Calculated properties

crystal  system  method  remark  result
α-Al2O3 (0001) (hydroxylated, bridging OH: 15.3 nm⁻²)  F atom (in a molecule with no bond to the surface; bonded to C; one of 6 alike) of intact adsorbed hexafluoroacetylacetone (enol), coverage 0.73 × 10¹⁴ cm⁻²  PBEsol ΔSCF on r2SCAN+rVV10 geometries  not checked against measurements; at best metastable, as a reacted form is lower; less sure, as electrons probably drifted into a level that the hole pulls down  F 1s binding energy shift with respect to F bonded to C in Hhfac vapor, average of 6 like atoms -1.06 eV
non-crystalline HfO2 carrying 6.7 fluorine atoms per nm² of surface  F atom (in ClF; bonded to Cl, and to Hf of the surface) of reacted ClF3 (split into ClF2 (on Hf) and F (on Hf)), coverage 0.84 × 10¹⁴ cm⁻²  PBEsol ΔSCF on r2SCAN+rVV10 geometries  not checked against measurements; one small patch, and a learned potential made the glass; the surface is metastable, as it has a lower form; other products may be lower; less sure, as electrons probably drifted into a level that the hole pulls down  core-level F 1s binding-energy shift relative to F bonded to Cl in gaseous ClF3, a mean over 3 such atoms -2.22 eV
AlN(10-10), with one NH2 on each top Al and one H on each top N  F atom (in F5W; bonded to W; accepting 2 H bonds from N; one of 4 alike) of reacted WF6 (split into F5H2NW (with NH2 from the slab, on N) and F (on Al)), coverage 1.08 per nm²  HSE06 ΔSCF on r2SCAN+rVV10 geometries  not checked against measurements; other products may be lower  F 1s binding energy shift relative to F bonded to W in gas-phase WF6 -4.25 eV